Simulation summary

## Ca4H7F [P-43m]
PBEsol results
enthalpy of formation: -1.00 eV/atom

## ZrSiC2 [P3m1], -1.2% biaxial strain in the (0001) plane
r²SCAN results
calculated direct gap Eg,dir: 0.877 eV